Simulation summary

crystal; space group; case; functional; remark; result
gas-phase reaction SnEt4 + H2S → SnEt3(SH) + C2H6; -; -; ωB97M-V//PBE0-D3(BJ); not checked against measurements; "reaction enthalpy at 298 K -94.3 kJ/mol; Gibbs energy of reaction at 298 K and 1 bar -99 kJ/mol; Gibbs energy of reaction at 500 K and 1 bar -103 kJ/mol; Gibbs energy of reaction at 700 K and 1 bar -106 kJ/mol"
O in place of one Co atom in the top plane of the ferromagnetic Co(0001) surface; -; structural relaxation displaces oxygen from the site; BEEF-vdW on rescaled rev-vdW-DF2 geometries; "the same calculation in rev-vdW-DF2 missed its lab check on pure metals; metastable, as the impurity lies lower away from the site"; "substitution energy (O taken from gaseous H2O minus H2, Co returned to ferromagnetic solid Co) 1.22 eV; segregation energy (from the like site 4.0 Å deep, negative if this site is favored) -1.94 eV"
clean Si(001) 2×1; -; "reaction C2H2(g) → C2H2* (addition to dangling bonds; one C atom bonds to each site) at neighbouring atoms of two dimers in one row (bare Si and bare Si), in-plane supercell area 2.36 nm²"; r2SCAN+rVV10; "a state with two lone dangling bonds may have a lower, spin-polarized form; other bonds change too"; zero-point correction to the reaction energy (from the separated reactants to the product) 0.15 eV
a-SiN:H with 20 at.% H (Si44N62H26 model); -; reaction Si-N + H2 → Si-H + H-N of one molecule with one Si-N bond, single reaction site picked for a low TS: breaking bond 1.88 Å, first shell of attacked Si 4 N, first shell of leaving N 3 Si, angles to the bond at leaving atom 119° and 129°; r2SCAN on r2SCAN+rVV10 geometries; "not checked against measurements; the glass is a bond-switching model; counted from a lower form of the glass"; energy of the molecule beside the bond before it reacts (relative to the free gas and the empty glass) 0.40 eV
quartz (silicon(IV) oxide); P3221; complex of N incorporated on the O sublattice and Ga incorporated on the Si sublattice, charge -1, C1 symmetry, local vibrational mode: the only one, mainly a stretch of Si-N, in a phonon gap; r2SCAN; its lab check passed, but had no case like this; "isotope shift of the harmonic wavenumber (¹⁵N in place of ¹⁴N at the defect's N) -21.8 cm-1; isotope shift of the harmonic wavenumber (³⁰Si in place of ²⁸Si at a Si 1.69 Å from the defect's N) -8.5 cm-1"
polar orthorhombic (Pca21) Hf0.5Zr0.5O2 with Gd on 6.25% of the cation sites and compensating vacancies on 1.56% of the O sites; -; (111) film at -3% biaxial strain, one quasi-random Hf15Zr15Gd2O63 cell, uniform polarization reversal through the tetragonal structure; r2SCAN+rVV10; "this method missed its lab check; real films switch at far lower fields"; "intrinsic coercive field from the path's steepest slope (forward) 10.0 MV/cm; intrinsic coercive field from the path's steepest slope (backward) 4.9 MV/cm"
bare (110) face of NiAl; -; C atom (bonded to 3 H and C) of intact adsorbed EtSH, coverage 1.08 × 10¹⁴ cm⁻²; r2SCAN on r2SCAN+rVV10 geometries; "the hole is probably overscreened in this small cell; a charge-transfer final state, so the main line may lie higher"; "Bader charge of C (with the core hole, counting its charge) -1.12 e; adsorbate's gain of Bader electrons with the core hole (which overstates the charge transfer) 0.57"
hydroxylated monoclinic HfO2(-111) (2.3 terminal OH and 2.3 bridging OH per nm²) with adsorbed SiF2; -; intact molecule, surface coverage 0.76 nm^-2; ωB97M-V//r2SCAN+rVV10; not checked against measurements; adsorption energy (negative if bound) -2.08 eV
one Al atom on free-standing monolayer 1H-MoS2 with a 21.8° tilt boundary of pentagons and heptagons, with S-S bonds; -; -; rev-vdW-DF2 on r2SCAN+rVV10 geometries; the same calculation in r2SCAN+rVV10 missed its lab check; "binding energy (at its deepest site, against the free atom, positive if bound) 3.80 eV; energy relative to an adatom on the pristine sheet (at its deepest site) -2.30 eV"
the aqueous conversion of [Mg(NO3)(H2O)5]⁺ (octahedral, singlet, ligand bound by 1 O) to [Mg(NO3)(H2O)4]⁺ (octahedral, singlet, ligand bound by 2 O); -; "balanced by liquid water; ligand, in any protonation state: nitrate"; r2SCAN-D4/SMD//B3LYP-D4 with no outer waters; not checked against measurements; standard Gibbs energy change at 25 °C 5.3 kJ/mol
Ta_6 on TiN(111) with the next N plane completely substituted by O; -; most stable of the structures adsorbed flat; r2SCAN+rVV10; an idealized termination; "shortest Ta-Ta distance within the cluster 2.46 Å; shortest distance to a surface O atom 1.96 Å; net Bader charge on the cluster 3.17 e; net Hirshfeld spin moment on the cluster 0.5 μB; adhesion energy against the free cluster frozen in this shape (positive if bound) 12.32 eV"
transformation of HF plus GeH(OH)(GeH3)2 into GeH4 plus GeHF(OH)(GeH3) under aqueous conditions; -; in pure water, 1 M undissociated molecules, continuum solvation only; DLPNO-CCSD(T)/CBS//B3LYP-D4 plus ωB97M-V/SMD solvation; "checked against only a few measurements; the continuum hydrates HF too weakly"; Gibbs energy of reaction at 25 °C -39.9 kJ/mol
insertion channel of the gas-phase SiF2 + MoCl4 reaction leading to Mo(SiClF2)Cl3; -; -; r2SCAN-D4//ωB97X-D3(BJ); the same calculation in ωB97M-V missed its lab check on transition metals' reaction enthalpies; reaction enthalpy at 298 K -165.6 kJ/mol
gas-phase ion-pair formation e⁻ + AlH2(nBu) → AlH2⁻ + nBu⁺ (rearranged) + e⁻; -; -; CCSD(T)//ωB97X-D3(BJ); not checked against measurements; thermochemical threshold energy at 0 K 9.35 eV
β-Si3N4(0001) with 6.0 NH2 and 6.0 NH per nm²; -; "C atom (in C8H24N4Ta; bonded to 3 H and N; one of 8 alike) of the adsorbed product of the step N-H* + Ta(NMe2)5 → N-Ta(NMe2)4* + HNMe2, coverage 0.67 per nm²"; PBEsol ΔSCF on r2SCAN+rVV10 geometries; "not checked against measurements; the product may have lower forms"; core-level C 1s binding-energy shift (relative to C bonded to 3 H and N in gaseous Ta(NMe2)5) -1.23 eV
zinc-blende indium monoantimonide; F-43m; interstitial N atom, chemical potentials referenced to the elemental phases; r2SCAN+rVV10 with HSE06 band edges; "an unsure finite-size correction; a lower state may be missing; not checked against measurements"; "formation energy with Fermi level in mid gap 2.84 eV; most stable charge with Fermi level in mid gap 0.00 e"
single Li atom on bicrystalline freestanding monolayer h-BN, 21.8° tilt boundary, 5-7 ring structure with B-B bonds; -; -; rev-vdW-DF2 on r2SCAN+rVV10 geometries; not checked against measurements; "barrier to pass through the sheet from where it lands (from above) 2.62 eV; barrier to pass through the sheet from where it lands (from below) 2.35 eV"
(011)-oriented iridium monosilicide surface; Pnma; outer planes as cut: Ir2/Ir2/Si2/Si2 at depths of 0.0/0.3/1.1/2.1 Å, axes: 5.6 × 3.3 × 6.3 Å; optB88-vdW//rev-vdW-DF2; not checked against measurements; surface energy (at mid-range chemical potentials) 2.76 J/m²
PtAl; P213; freestanding 1.72-nm-thick (110)-oriented thin film, film of 30 atomic layers, two Al-terminated surfaces cut 0.65 Å above the underlying Al/Pt layer, conduction along [001] at 300 K, site-projected using atomic spheres; r2SCAN; -; "share of the ballistic conductance (layer 1 from the top, Al) 1.6 %; share of the ballistic conductance (layer 2 from the top, Al/Pt) 6.7 %; share of the ballistic conductance (layer 3 from the top, Pt) 6.7 %; share of the ballistic conductance (layer 4 from the top, Pt) 4.7 %; share of the ballistic conductance (layer 5 from the top, Al/Pt) 5.4 %; share of the ballistic conductance (layer 6 from the top, Al) 0.7 %"
P in place of one Ti atom 3.8 Å below the Si/Ti-terminated Ti5Si3(0001) surface; -; -; r2SCAN+rVV10 on rescaled rev-vdW-DF2 geometries; "the same calculation in rev-vdW-DF2 missed its lab check on pure metals; the slab may have a lower magnetic state"; substitution energy (P taken from gaseous PH3 minus 3/2 H2, Ti returned to solid Ti) 2.07 eV
SiCl4 adsorbed on bare RuAl(110); -; coverage 1.00 per nm², intact; r2SCAN+rVV10; at best metastable, as a reacted form is lower in r2SCAN+rVV10; "deformation energy of the surface 0.07 eV; deformation energy of the adsorbate 0.02 eV; interaction energy of the deformed adsorbate and surface -0.96 eV; nonlocal dispersion term of the adsorption energy -0.45 eV; zero-point energy change on adsorption 0.01 eV; highest harmonic wavenumber of the adsorbate 616 cm-1"
clean tungsten (110) surface; -; reaction SiMe(NMe2)3 → SiMe(NMe2)2* + NMe2* (SiMe(NMe2)3 = tris(dimethylamino)(methyl)silane), 1.13 nm² surface unit cell, gas-phase pressure of 10 Pa; transition-state theory on optB88-vdW//r2SCAN+rVV10; r2SCAN+rVV10 missed its lab check on sticking probabilities; "log10 of the net rate per site in s⁻¹, ignoring competing reactions (150 °C) 4.3; log10 of the net rate per site in s⁻¹, ignoring competing reactions (250 °C) 4.2; log10 of the net rate per site in s⁻¹, ignoring competing reactions (350 °C) 4.2; log10 of the net rate per site in s⁻¹, ignoring competing reactions (450 °C) 4.0"
the aqueous cleavage of the Si-O bond of Si(OSiH3)F2-OSiH3 (a cluster model of SiO2) by HF; -; 4 further explicit waters, etchant at 1 mol/L, associative path; ωB97M-V/SMD//B3LYP-D4; "this method missed its lab check; the change with temperature is unreliable"; "Gibbs energy barrier at 80 °C (largest rise from the reactants or any minimum reached first) 53.9 kJ/mol; log10 of the Eyring rate per bond in s⁻¹ (80 °C, 1 mol/L of etchant) 4.9"
CHCN on Cu(111); -; -; rev-vdW-DF2; this method missed its lab check; formation energy (against CH4(g), NH3(g) and H2(g)) 4.47 eV
non-crystalline In–Ga–Zn oxide with [In]:[Ga]:[Zn] = 1:3:6; -; Zn atom (bonded to 4 O at 1.89 to 2.12 Å), quenched structure 3, no defects; r2SCAN; "such values missed their lab check; a learned potential made the glass"; "quadrupole coupling C_Q of ⁶⁷Zn 25.3 MHz; field-gradient asymmetry η 0.71"
the gas-phase dissociative ionization e⁻ + WF4Cl → WF4 + Cl⁺ + 2 e⁻; -; -; r2SCAN-D4//ωB97X-D3(BJ); not checked against measurements; thermochemical threshold energy at 0 K 16.52 eV
surface reaction MoO(OH)_ads → MoO_ads + OH_ads on Mo3Si(110), Si termination; -; -; harmonic transition-state theory on optB88-vdW//rev-vdW-DF2; the same calculation in rev-vdW-DF2 missed its lab check on barriers; "log10 of the forward rate constant in s⁻¹ (200 °C) 4.5; log10 of the forward rate constant in s⁻¹ (300 °C) 6.1; log10 of the forward rate constant in s⁻¹ (400 °C) 7.1; log10 of the backward rate constant in s⁻¹ (300 °C, per site at unit coverages) 9.1"
CHCHCHCHCCHCHCH adsorbate on the aluminum-terminated (001) face of θ-CuAl2; -; -; RPBE//rev-vdW-DF2; the same calculation in rev-vdW-DF2 missed its lab check; formation energy (against CH4(g) and H2(g)) 10.89 eV
ligand-exchange pathway from RhF6 + SiH2Cl2 to RhClF5 + SiH2ClF in the gas phase; -; -; PW6B95-D3(BJ) on a saddle from the learned potential OrbMol-v2; "not checked against measurements; DFT didn't confirm this saddle"; transition-state electronic energy relative to the separated reactants (quartet path) -37.4 kJ/mol
surface reaction TiBr4(ads) + SiH3(ads) → TiBr3(ads) + SiH3Br(ads) on Si-terminated C54 TiSi2(111); -; -; harmonic transition-state theory on optB88-vdW//rev-vdW-DF2; the same calculation in rev-vdW-DF2 missed its lab check on barriers; "log10 of the forward rate constant in s⁻¹ (200 °C, per site at unit coverages) 6.8; log10 of the forward rate constant in s⁻¹ (300 °C, per site at unit coverages) 7.7; log10 of the forward rate constant in s⁻¹ (400 °C, per site at unit coverages) 8.4"
dissociative electron ionisation of an isolated AlH(SiH3) molecule into Al(SiH3)⁺, atomic hydrogen and 2 outgoing electrons; -; -; CCSD(T)//ωB97X-D3(BJ); not checked against measurements; thermochemical threshold energy at 0 K 9.59 eV
amorphous fluorinated silicon oxide (SiOF) with 7 at.% fluorine (simulation cell Si36F8O68); -; one H2O molecule; r2SCAN+rVV10; "not checked against measurements; the glass is a bond-switching model"; "solution energy at the lowest site (from the free gas, negative if bound, median over 5 cells) -0.56 eV; solution energy at the lowest site with zero-point energy (from the free gas, negative if bound, median over 5 cells) -0.47 eV"